Calculated properties

DD-r2SCAN + one-dimensional multiphonon theory with HSE06 coupling run on 2H-WS2 [P63/mmc], Cl on S's site, net spin 0 μB at charge +1 and 1 μB at charge 0 (remark: such values missed their lab check badly, and real capture can be far faster) finished: σp(T = 300 K) for direct multiphonon capture of a hole at a defect of charge 0 = 4.6e-21 cm²
r2SCAN meta-GGA run on amorphous In-Ga-Zn oxide (In:Ga:Zn = 2:3:1), In atom (with a share of the trapped electrons; neighbours O at 2.14, 2.16, 2.17 and 2.28 Å; nearest metal In at 2.95 Å; 1.53 Å from the defect) at an O vacancy with one H 3.4 Å away (charge -1; as H on metal; the missing O was bonded to 2 In, 1 Ga and 1 Zn; the metals nearest to the vacant site are In at 1.5 Å, In at 1.8 Å, In at 2.6 Å, In at 2.8 Å and Ga at 3.4 Å) (remark: not checked against measurements; a learned potential made the glass; metals trap two of the electrons, and in HSE06 such forms are almost never as stable as charge +1; without the cell's charged background, about 0.2 eV higher per unit of positive charge; with the core hole its sign may differ) finished: In 1s BE shift (initial state only) vs. mean In BE of the defect-free film = 0.23 eV, initial-state ΔBE(In 1s) vs. the same atom without the defect = 0.62 eV
r2SCAN on HSE06 geometries run on diamond (carbon), O_C–O_C center, charge -1, spin 1/2, about Cs symmetry, nucleus: C with 3 C at 1.48 to 1.49 Å, with the most spin finished: N↑ − N↓ in the atom's Voronoi cell = 0.611 electrons
HSE06 hybrid DFT run on 4H-SiC [P63mc], Ge on Si's site next to a vacancy of Si, on the hexagonal site of Si and the hexagonal site of Si, net spin 2 μB at charge 0 and 3 μB at charge -1, in a metastable form at charge 0 (remark: the same atoms are lower as another defect; may be a broken-symmetry spin state; the pair isn't bound at some charges; such values missed their lab check) finished: reorganization energy in charge state 0, from the optimized geometry of charge state -1 = 0.24 eV, Huang–Rhys factor in charge state 0, starting from the geometry of charge state -1 = 3.6, effective phonon frequency ħΩ for charge state 0 in the 0/-1 configuration coordinate diagram = 52 meV, reorganization energy in charge state -1, from the optimized geometry of charge state 0 = 0.24 eV, Huang–Rhys factor in charge state -1, starting from the geometry of charge state 0 = 3.6, effective phonon frequency ħΩ for charge state -1 in the 0/-1 configuration coordinate diagram = 52 meV
r2SCAN+rVV10 run on (101)-oriented alpha-cristobalite SiO₂ with 4.9 Q3 Si-OH surface sites per nm², gain peak (mostly the O-H stretch of weakly hydrogen-bonded OH bonded to Si) in the infrared difference spectrum (after less before, reacting groups only, field normal to the surface, 20 cm-1 line width) of the step Ga-O-H* + HfCl4 → Ga-O-HfCl3* + HCl (earlier: GaMe3 binds at O-H and loses Me as CH4, then H2O replaces the grafted group's Me with OH, releasing CH4 (twice)), cell area 1.6 nm² (remark: not checked against measurements; the product may have lower forms) finished: gain in integrated IR intensity per cell, taken as that of one line of matching height = 20 km/mol
r2SCAN+rVV10 + harmonic transition-state theory on rescaled r2SCAN geometries and vibrations run on iridium oxide [P4₂/mnm, No. 136], S diffusing interstitially, S on the O site with that atom kicked out in the ground state, along the fastest diffusion direction, [001] (remark: not checked against measurements; most of the impurity would be trapped at vacancies, so a measured diffusivity would be lower) finished: log₁₀[D(100 °C)/(m² s⁻¹)] = -24.5, log₁₀[D(400 °C)/(m² s⁻¹)] = -16.4, log₁₀[D(800 °C)/(m² s⁻¹)] = -12.6, Arrhenius activation energy Ea of diffusion at 400 °C = 1.36 eV, log₁₀ of the diffusivity prefactor in m²/s at 400 °C = -6.2
r2SCAN on r2SCAN+rVV10 geometries run on 2H-stacked WSe₂ (P63/mmc) in which antimony substitutes for 1% of the selenium atoms (impurity density 3.2×10²⁰ cm⁻³), periodically doped bulk layered solid, neutral dopants, cell held at the pristine r2SCAN+rVV10 size and shape, no spin-orbit interaction (remark: not checked against measurements; the sampled k-points may miss some valleys) finished: εv − εF for the undoped host with a jellium background at matched hole concentration = 0.199 eV
r2SCAN meta-GGA run on a-InGaZnO (In:Ga:Zn = 1:1:4), Ga atom (bonded to 4 O at 1.84 to 1.88 Å) (the lower in coupling of 2 such), defect-free quenched configuration #6 (remark: such values missed their lab check; a learned potential made the glass) finished: quadrupole interaction constant C_Q of the ⁷¹Ga nucleus = 9.9 MHz, ηQ = 0.83
DD-r2SCAN run on antiferrodistortive STO, Cu_Ti center, spin state with total moment 2 μB for defect charge -1 and 1 μB for defect charge -2 (remark: depends on the cell's size; may include a distortion of the host itself) finished: total mass-weighted distortion ΔQ (-1/-2) = 2.49 amu^½ Å, maximum atomic displacement between charge states -1 and -2 = 0.15 Å
r2SCAN+rVV10 on rescaled r2SCAN geometries run on Pd [Fm-3m], interstitial I, most stable site, I taken from HI with release of H2 (remark: not checked against measurements; run without spin, though r2SCAN would give the crystal moments; the small cell strains the interstitial, raising its energy) finished: solution energy without ZPE correction = 4.19 eV, solution energy including r2SCAN zero-point energy = 4.22 eV
r2SCAN+rVV10 run on bare surface of amorphous InGaZnO₄, band of the Al-C stretch of CH3 bonded to Al (mixed with the motion of the slab's own bonds; one mode per cell) at the reacting site after the step AlMe2* → AlMe* + Me* (earlier: AlMe3 monomer dissociates at its bond to Me), cell area 1.2 nm² (remark: not checked against measurements; one small patch, and a learned potential made the glass; the product may have lower forms) finished: per-cell infrared absorption intensity for light polarized normal to the surface = 0.1 km/mol
r2SCAN+rVV10//rev-vdW-DF2 run on gaseous InC12H33OSi3 in the saturated vapor over solid In2(C4H11OSi)2(CH2SiMe3)4 (C4H11OSi has SMILES C[Si](C)(C)C[O-], CH2SiMe3 has SMILES C[Si](C)(C)[CH2-]), molecular crystal, SG P-1, 2 f.u./primitive cell, hypothetical packing modeled on the Ga analog (remark: the same calculation in rev-vdW-DF2 missed its lab check on differences between like compounds; melting and decomposition are ignored; a very soft mode may overstate the entropy and pressure) finished: mole fraction at the temperature giving a vapor pressure of 1 Torr = 3.5e-06
r2SCAN meta-GGA run on zinc-blende ZnSe [F-43m, No. 216], Al_Zn–In_Zn center, charge 0, Cs symmetry, local vibrational mode: the 2nd highest of 3 finished: harmonic vibrational frequency = 326 1/cm, harmonic mode frequency ω (64-site supercell, Brillouin zone sampled at one point) = 330 1/cm
r2SCAN-D4//ωB97X-D3(BJ) run on the gas-phase dissociative electron attachment e⁻ + SiCl3(iPr-amd) → SiCl3⁻ + iPr-amd, iPr-amd: N,N'-diisopropylacetamidinato (remark: not checked against measurements) finished: minimum energy thermochemically required for the reaction at 0 K = 1.20 eV
r2SCAN meta-GGA run on Hf₀.₅Zr₀.₅O₂ (polar orthorhombic, Pca2_1) with La on 6.25% of cation sites and O-site vacancies of which 1.56% of O sites are compensating and 1.56% uncompensated, zero stress, single Hf₁₅Zr₁₅La₂O₆₂ SQS, homogeneous polarization switching via Pbcm, O ions crossing the cation planes (remark: not checked against measurements; an electronic state is unsure) finished: total energy change on polarization reversal with the dopant configuration frozen = 3.9 meV per formula unit
r2SCAN meta-GGA run on a-InGaZnO (In:Ga:Zn = 2:1:3), O atom (bonded to 1 In, 1 Ga and 2 Zn; 2.60 Å from the defect) at interstitial H (charge +1; as a hydroxyl; nearest metals Ga at 2.4 Å, Zn at 2.6 Å, Zn at 2.7 Å, In at 2.7 Å and Ga at 3.0 Å) (remark: such values missed their lab check; a learned potential made the glass; the sign means little, as η is near 1) finished: nuclear quadrupole coupling constant C_Q of ¹⁷O = -1.84 MHz, ηQ = 0.97
rev-vdW-DF2 run on Ni(CO)₂ on Al-terminated Ni₂Al₃(10-11) finished: net atoms-in-molecules (AIM) charge of the adsorbate = -2.07 e, work function change upon adsorption at one adsorbate per 1.21 nm² = 0.59 eV, highest adsorbate normal-mode frequency (harmonic approximation) = 1949 1/cm
r2SCAN meta-GGA run on amorphous In-Ga-O with In:Ga = 1:5, O atom (neighbours Ga at 1.84 Å (which has 4 O), Ga at 1.92 Å (5 O), Ga at 2.01 Å (6 O); 2.8 Å from the defect) at an O vacancy holding one H (charge -1; as H on metal; the missing O was bonded to 3 Ga; nearest metals Ga at 1.9 Å, Ga at 2.1 Å, Ga at 2.2 Å, Ga at 3.2 Å and Ga at 3.3 Å) (remark: not checked against measurements; a learned potential made the glass; metals trap two of the electrons, and in HSE06 such forms are almost never as stable as charge +1; without the cell's charged background, about 0.2 eV higher per unit of positive charge; with the core hole its sign may differ) finished: O 1s BE shift (initial state only) vs. mean O BE of the defect-free film = -0.39 eV, initial-state ΔBE(O 1s) vs. the same atom without the defect = -0.66 eV
rev-vdW-DF2 run on the transition state for diffusion of S into the ferromagnetic Co(0001) surface, 2.1 S atoms/nm², between its most stable site on the surface and that 2.15 to 4.3 Å deep (remark: the saddle leads to a state with a displaced host atom) finished: S height above the topmost atoms of the clean surface = 0.57 Å, S–Co NN distance = 2.12 Å, q_Bader(S) = -0.69 e, change in the slab's magnetic moment = 0.5 μB
LAK on r2SCAN geometries run on amorphous In-Zn-O with In:Zn = 1:5, O atom (bonded to 1 In and 3 Zn; to 2 In and 2 Zn without the defect; 3.63 Å from the defect) at interstitial H (charge -1; as H on metal; nearest metals Zn at 1.7 Å, In at 1.9 Å, Zn at 2.7 Å, Zn at 2.8 Å and Zn at 3.0 Å) (remark: such values missed their lab check; a learned potential made the glass; usually not the lowest form at this charge; includes a lasting rearrangement of the glass) finished: nuclear quadrupole coupling constant C_Q of ¹⁷O = 2.05 MHz
r2SCAN meta-GGA run on zircon-type ZrSiO₄, V_O–Hᵢ center, charge -3, C1 symmetry, local vibrational mode: the 3rd highest of 3, in a phonon gap (remark: may lie within the host's longitudinal optical band) finished: fraction of the mode's kinetic energy localized on the defect's H atom = 0.55, normalised kinetic energy distribution (KED) weight of the O atom contributing more to the mode out of 2 nearby = 0.14, fraction of the mode's kinetic energy on a nearby O atom (smaller contribution of 2 such atoms) = 0.12, mode kinetic energy fraction on O at 2.16 Å from the defect's H = 0.05, angle between the c axis and the displacement of the defect H atom = 25 degrees
LAK on r2SCAN geometries run on a-InGaZnO (In:Ga:Zn = 1:2:1), O atom (bonded to 1 Ga and 3 Zn; 3.49 Å from the defect) at an O vacancy (charge +2; the missing O was bonded to 2 Ga and 2 Zn; nearest metals Ga at 2.1 Å, Zn at 2.2 Å, Zn at 2.5 Å, Ga at 2.6 Å and Ga at 3.4 Å) (remark: such values missed their lab check; a learned potential made the glass; the sign means little, as η is near 1) finished: nuclear quadrupole coupling constant C_Q of ¹⁷O = -1.82 MHz
r2SCAN meta-GGA run on tungsten disilicide [I4/mmm, No. 139], Bᵢ–V_W center, in a hole beside the vacant site finished: relaxation volume V_rel calculated with a supercell of 225 lattice sites = 4.4 Å³, separation between the defect atom and its nearest Si neighbour = 1.96 Å, d(B–vac) = 2.62 Å, Q_Bader(B), defect atom = -2.46 e
r2SCAN ΔSCF on HSE06 geometries run on a-ZrO₂ on a-Al₂O₃, O atom (bonded to 2 Zr at 1.98 to 2.03 Å with an angle of 139°; 5.3 Å from the defect's centre; 5.2 Å into the amorphous ZrO2 from the other interface) at an O vacancy (charge +1; spin moment 1 μB; 1.8 Å into the amorphous ZrO2 from the interface) in a stack (remark: atoms' shifts narrowly missed their lab check; one small model of the interface; the mean of any spin-split line) finished: O 1s core-level shift relative to the same atom in the defect-free structure = 0.15 eV